Formula  Symmetry  Case  Functional  Remark  Result
InGaZnO4 (indium gallium zinc oxide)  P2/m, #10  Sb at the Ga position (SbGa), Ga and Zn ordered in rows, charge +1, spin 1/2, about Cs symmetry, nucleus: Ga with 5 O at 1.85 to 2.24 Å, 3.43 Å from the atom with the most spin, mean of 2 alike  PBEsol on HSE06 geometries  this charge is never the stable one; the sign means little, as η is near 1  C_Q(⁶⁹Ga) -14.0 MHz
α-gallium(III) nitride  -  N–Al complex (N_i–Al_Ga), charge 0, spin 1/2, about C1 symmetry, nucleus: Ga with 4 N at 1.91 to 1.96 Å, 4.42 Å from the atom with the most spin  PBEsol on HSE06 geometries  -  C_Q(⁶⁹Ga) 6.55 MHz; integrated spin magnetization in the atom's Voronoi volume 0.003 electrons
beta-gallia  -  H–C complex (H_i–C_O), charge 0, spin 1/2, on the O site with 3 Ga at a mean 1.91 Å, about Cs symmetry, nucleus: Ga with 3 O at 1.84 to 1.88 Å and 1 C at 1.91 Å, 1.91 Å from the atom with the most spin  PBEsol on HSE06 geometries  this charge is never the stable one  C_Q(⁶⁹Ga) -36.0 MHz; integrated spin magnetization in the atom's Voronoi volume 0.004 electrons